First-principles data

BiCdMgLi₂Sb (space group Pmm2) by DFT (PBEsol) => theoretical E_g 0.3 eV
Sn₃InLu₂O₆ (space group C2/m), under biaxial strain of -2% in the (010) plane by hybrid DFT (HSE06) => theoretical E_g 0.0 eV
Mo₃V₂Nb (space group C2/m) by hybrid DFT (HSE06) => theoretical E_g 0.0 eV
AuMn₂C (space group C2/m) by HSE12 => theoretical E_g 0.0 eV
Zn₄SSe₃ (space group Cm), under biaxial strain of -1.5% in the (001) plane by hybrid DFT (HSE06) => theoretical E_g 2.6 eV
Cu₄ScY₃ (space group P4/mmm) by DFT (r2SCAN) => theoretical E_g 0.0 eV
GaIn4As3P2 (space group R3m), at 2 GPa by PBE0 => theoretical E_g 1.3 eV
AlGaCu₂Se₄ (space group I4̄2m) by B1WC => theoretical E_g 1.4 eV; vs measured: CuAl0.5Ga0.5Se2 (alloy): band gap = 2.21 eV (single crystal, 10 K, from A exciton series, wavelength-modulated reflectivity)